Computed values

Compound & System & Method & Remark & Result \\
\hline
β-Si$_3$N$_4$ (0001) facet functionalized with NH$_2$ at 6.0/nm² and NH at 6.0/nm² & surface N atom (bonded to 2 H and Si, and to Hf of the adsorbate; 0.2 Å above the adsorbate-free surface's top heavy atom) beside the adsorbed product of the step N-H* + HfCp(NMe2)3 → N-Hf(NMe2)3* + CpH, coverage = 0.67/nm2 & r2SCAN+rVV10 & the product may have lower forms & shortest bond length N-H 1.01 Å; longest bond length N-H 1.02 Å; bond length N-Si 1.76 Å; bond length N-Hf (to the adsorbate) 2.62 Å \\
(10$\bar{1}$0) surface of AlN with one NH$_2$ group bound to each outermost aluminum atom and one hydrogen atom to each outermost nitrogen atom & surface N atom (bonded to 2 H and Al, and to Al of the adsorbate; donating 2 H bonds to N; level with the adsorbate-free surface's top heavy atom) beside the adsorbed product of the step N-H* + AlMe3 → N-AlMe2* + CH4, coverage = 1.08/nm2 & r2SCAN+rVV10 & the product may have lower forms & shortest bond length N-H 1.02 Å; longest bond length N-H 1.03 Å; bond length N-Al 1.88 Å; bond length N-Al (to the adsorbate) 1.95 Å; shortest hydrogen-bond length from H to its acceptor (donated to N) 2.14 Å \\